Calculated properties

At the vdW-DF2 level, Ti(OiPr)4 adsorbed on Mo(110), with half a layer of O in threefold hollows (2×1) (coverage 0.55 per nm², reacted: split into TiC9H21O3 (on Mo and O) and C3H7O (on Mo), 1 Ti-O bond opened) (remark: not checked against measurements; other products may be lower) shows a reactive adsorption energy from the gas (negative if exothermic) of -2.64 eV.
According to DFT (PBEsol), N atom adsorption on the (100) surface of Cu (#225) (unreconstructed vicinal (9 -1 1) surface, steps along [011], terrace width 11.4 Å, one N per 7.6 Å of step length, N at a step site, bound to 2 step-edge and 1 step-foot Cu atoms) has a height above the unrelaxed step edge of 0.18 Å, an offset from the unrelaxed step edge towards the lower terrace of 1.06 Å and a shortest N-Cu distance of 1.80 Å.
At the r2SCAN+rVV10 level, a free-standing (011) film of 8 cation layers cut from polar orthorhombic (Pca21) HfO2 (polar axis c, with 1 × (OH⁻ added on the positive face and H⁺ added on the negative face) per 37 Å² cell) (remark: not checked against measurements) shows a change from the bulk in the spacing between cation layers 7 and 8 (counted from the polarization's positive face) of -9.8 %.
At the DFT (r2SCAN) level, the 11 O atoms (those within 4 Å of the defect) at an O vacancy (charge +2; the missing O was bonded to 3 In; nearest metals In at 2.3 Å, In at 2.4 Å, In at 3.0 Å, Ga at 3.5 Å and In at 3.6 Å) in underdense amorphous InGaZnO<sub>4</sub> of density 5.53 g/cm³ (remark: not checked against measurements; a learned potential made the glass; includes a lasting rearrangement of the glass; without the cell's charged background, about 0.2 eV higher per unit of positive charge) shows a mean initial-state O 1s binding-energy shift (relative to the same atoms without the defect) of 0.24 eV.
At the LAK on r2SCAN geometries level, a Ga atom (with a share of the trapped electrons; neighbours O at 1.87, 1.89 and 1.96 Å; nearest metal Ga at 2.38 Å; 2.82 Å from the defect) at interstitial H (charge -1; as a hydroxyl; nearest metals Ga at 2.4 Å, Ga at 2.4 Å, Ga at 2.8 Å, Ga at 3.0 Å and Ga at 3.3 Å) in amorphous Ga<sub>2</sub>O<sub>3</sub> (a-Ga<sub>2</sub>O<sub>3</sub>) (remark: such values missed their lab check; a learned potential made the glass; metals trap two of the electrons, and in HSE06 such forms are almost never as stable as charge +1; includes a lasting rearrangement of the glass; the sign means little, as η is near 1) shows a quadrupole coupling C_Q of ⁷¹Ga of -29.3 MHz and a field-gradient asymmetry η of 0.98.
According to PBEsol ΔSCF on r2SCAN+rVV10 geometries, a C atom (in CO; bonded to O, and to 2 Si and Ti of the surface) of reacted CoCp(CO)2 (split into C5H5Co (on Si and Ti), CO (on Ti) and CO (on Si and Ti)) on TiSi<sub>2</sub>(001) (Strukturbericht C54, clean surface) (areal coverage of 0.64 per square nanometer) (remark: not checked against measurements; the thin slab distorts; the surface is metastable, as it has a lower form; other products may be lower) has a core-level C 1s binding-energy shift (relative to C bonded to O and Co in gaseous CoCp(CO)2, after adding the adsorbate-free surface's work function) of -4.98 eV.
At the r2SCAN+rVV10//rev-vdW-DF2 level, cleavage of H from the cyclic adsorbate cyclo[C(CH(CH<sub>3</sub>)<sub>2</sub>)CH(O)CHC(CH<sub>3</sub>)CHCH]*, leaving cyclo[C(CH(CH<sub>3</sub>)<sub>2</sub>)CH(O)CHC(CH<sub>2</sub>)CHCH]* and H*, on Ru(0001) (remark: the same calculation in rev-vdW-DF2 missed its lab check) shows an activation barrier from the adsorbed reactant of 0.19 eV.
At the r2SCAN ΔSCF on r2SCAN+rVV10 geometries level, an O atom (in a molecule with no bond to the surface; bonded to H and C; donating an H bond to O) of intact adsorbed acetic acid on α-cristobalite SiO<sub>2</sub>(101) slab with single (Q3) silanols at a coverage of 4.9 nm⁻² (areal coverage of 0.61 per square nanometer) (remark: not checked against measurements) shows a core-level O 1s binding-energy shift (relative to O bonded to H and C in gaseous AcOH) of -0.46 eV, an initial-state part of the O 1s shift (relative to O bonded to H and C in gaseous AcOH) of 0.53 eV and a final-state (screening) part of the O 1s shift (relative to O bonded to H and C in gaseous AcOH) of -0.99 eV.
At the ωB97M-V/C-PCM//B3LYP-D4 level, the aqueous cleavage of the Si-O bond of Si(OSiH3)F2-OSiH3 (a cluster model of SiO2) by H2PO4⁻ (3 further explicit waters, etchant at 1 mol/L, associative path) (remark: this method missed its lab check) shows a Gibbs energy barrier at 25 °C (largest rise from the reactants or any minimum reached first) of 41.6 kJ/mol and a log10 of the Eyring rate per bond in s⁻¹ (25 °C, 1 mol/L of etchant) of 5.5.
According to r2SCAN+rVV10, the reaction Si-CH3 + NH3 → Si-NH2 + CH4 of one molecule with one Si-CH3 bond in organosilicate glass (SiCOH) with CH3/Si = 1 (Si<sub>22</sub>C<sub>22</sub>O<sub>33</sub>H<sub>66</sub> model) (at one 1.84 Å bond picked for a low transition state, with the attacked Si bonded to 3 O and 1 C, and the leaving C to 3 H and 1 Si at angles of 110°, 111° and 113° to the bond, before the molecule comes) (remark: the glass is a bond-switching model) has a Bader charge of the attacked Si of 3.15 e and a Bader charge of the leaving C of -0.77 e.
At the transition-state theory on optB88-vdW//r2SCAN+rVV10 level, the reaction C10H23OSi* + H* → C10H24OSi at a full inhibitor layer of (dimethylamino)dimethyl(octyl)silane (bound by SiMe2(nOct)(NMe2) + H* → SiC10H23* + C2H7N; 2.7 per nm²) on a-Al<sub>2</sub>O<sub>3</sub> with a surface OH coverage of 7.2 per nm² (1.11 nm² supercell) (remark: r2SCAN+rVV10 missed its lab check on layers' densities and losses; crowded by its periodic images; one patch of a glass that a learned potential made; the slab has a lower form) shows a Arrhenius activation energy of the forward reaction (250 °C) of 0.24 eV, a log10 of the rate constant of the forward reaction in s⁻¹ (250 °C) of 10.6 and a log10 of the reverse rate constant in s⁻¹ (250 °C) of 12.0.
According to PBE0-D3(BJ)//ωB97X-D3(BJ), dissociative electron capture by gaseous MoOBr<sub>4</sub> to give MoBr<sub>4</sub> + O⁻ (remark: not checked against measurements) has a thermochemical threshold energy at 0 K of 3.00 eV.
According to PBE0-D3(BJ)//ωB97X-D3(BJ), gaseous InCl(NEtMe) (name: chloro(ethylmethylamido)indium) (remark: not checked against measurements) has a vertical ionization energy of 8.25 eV, a vertical electron affinity of 1.32 eV, an adiabatic electron affinity of 2.38 eV and an anion vertical detachment energy of 2.89 eV.
At the ωB97M-V//ωB97X-D3(BJ) level, O-atom loss on electron ionization of gaseous WO<sub>2</sub>Br (products: WOBr⁺ + O + 2 e⁻) (remark: not checked against measurements) shows a thermochemical threshold energy at 0 K of 15.40 eV.
According to scalar-relativistic r2SCAN, an isolated Ta⁰–Tl⁰ atom pair (lowest-lying electronic state obtained) has a highest occupied orbital energy (0.45 Å apart) of -4.39 eV, a highest occupied orbital energy (0.5 Å apart) of -3.18 eV, a highest occupied orbital energy (0.6 Å apart) of -3.52 eV, a highest occupied orbital energy (0.7 Å apart) of -5.17 eV, a highest occupied orbital energy (0.8 Å apart) of -4.45 eV and a highest occupied orbital energy (0.9 Å apart) of -4.41 eV.
At the DFT (PBEsol) level, Al<sub>0.75</sub>Sc<sub>0.25</sub>N (wurtzite), Ga content 16.7% of cation sites ((0001) film with ε<sub>xx</sub> = ε<sub>yy</sub> = -3% in the film plane, one Al<sub>28</sub>Sc<sub>12</sub>Ga<sub>8</sub>N<sub>48</sub> SQS supercell, all dipoles reversed together via the layered hexagonal structure) (remark: not checked against measurements) shows a switching barrier of 531.1 meV per formula unit and an energy of the reversed state relative to the start, with the dopants left in place of 3.8 meV per formula unit.
At the CCSD(T)//ωB97X-D3(BJ) level, the gas-phase reaction e + CHClBr → CClBr + H⁺ + 2e (remark: not checked against measurements) shows a thermochemical threshold energy at 0 K of 17.23 eV.
At the PBEsol on HSE06 geometries level, germanium incorporated on the silicon sublattice (Ge<sub>Si</sub>) in β-Si<sub>3</sub>N<sub>4</sub> (#176) (charge -1, spin 1/2, about Cs symmetry, nucleus: Si with 4 N at 1.65 to 1.74 Å, 3.03 Å from the atom with the most spin, mean of 2 alike) (remark: this charge is never the stable one) shows a net spin on the atom (in its Voronoi cell) of 0.032 electrons.
At the HSE06 on r2SCAN geometries level, an O atom (bonded to 2 Ga and 1 Zn; 3.06 Å from the defect) at an O vacancy holding two H (charge 0; as two H on metals; the missing O was bonded to 3 Ga; nearest metals Ga at 1.6 Å, Ga at 2.2 Å, Ga at 3.1 Å, Zn at 3.2 Å and Ga at 3.3 Å) in amorphous ternary oxide containing gallium and zinc in a mole ratio of 2 to 1 (remark: such values missed their lab check; a learned potential made the glass; the sign means little, as η is near 1) shows a quadrupole coupling C_Q of ¹⁷O of 5.50 MHz.
At the DFT (r2SCAN) level, an extra Ru atom in amorphous Al2SiO5 (charge +3, mean over cells' lowest sites) (remark: this method missed its lab check; a learned potential made the glass) shows a distance from Ru to its nearest atom of 1.90 Å.
According to detailed balance with unit sticking on r2SCAN+rVV10//rev-vdW-DF2, Mo(N(CH3)2)4 adsorbed on Si-terminated hexagonal MoSi2(10-11) (remark: the same calculation in rev-vdW-DF2 missed its lab check on binding energies) has a log10 of the desorption rate constant in s⁻¹ (200 °C) of -5.9, a log10 of the desorption rate constant in s⁻¹ (300 °C) of -0.8 and a log10 of the desorption rate constant in s⁻¹ (400 °C) of 2.7.
According to r2SCAN+rVV10, a single copper atom on the (111) face of aluminum (remark: this method missed its lab check on metal adatoms) has an adsorption energy from the free atom (negative if bound) of -3.078 eV.
At the r2SCAN with HSE06 band edges level, a magnesium interstitial (Mg<sub>i</sub>) in hexagonal La<sub>2</sub>O<sub>3</sub> (#164) (under the most favourable growth conditions for the dopant, Δμ_Mg = -0.07 eV relative to the elemental phase) (remark: a lower state may be missing; not checked against measurements) shows a formation energy with Fermi level at valence band top (charge +2) of -4.85 eV and a formation energy with Fermi level in mid gap of 0.44 eV.
According to transition-state theory on rev-vdW-DF2//r2SCAN+rVV10, the reaction SiH2(NEt2)2 → SiH(NEt2)2* + H* (SiH2(NEt2)2 = bis(diethylamino)silane) at a full inhibitor layer of butanethiol (bound by BuSH → C4H9* + S* + ½ H2; 2.7 per nm²), less one molecule per cell, on bare W(110) (1.48 nm² cell, gas at 10 Pa) (remark: not checked against measurements; an unconfirmed saddle; with estimated vibrations) has a log10 of the reverse rate constant in s⁻¹ (250 °C) of 13.0 and a log10 of the reaction probability per collision (250 °C) of 0.0.